Formula & Case & Theory & Remark & Ead (negative values indicate attraction to the surface) [eV] \\
\hline
isopropyl alcohol (IPA) on a clean Pt(111) surface & coverage 0.94 per nm², intact & rev-vdW-DF2 & the same calculation in r2SCAN+rVV10 missed its lab check & -0.73 \\